Calculated properties

Compound  Space group  Case  Theory  Remark  mh* (harmonic average over directions) [m_e]
PbSSeSr  R3m, No. 160  -  LDA+U  -  0.340
O4Os  I-42m, No. 121  pressure: 1 GPa  HSE06+D3  doubtful  4.238
CdZrN2  I41/amd  -  WC  -  0.573
O8Sr3V2  C2, No. 5  -  r²SCAN  doubtful  2.079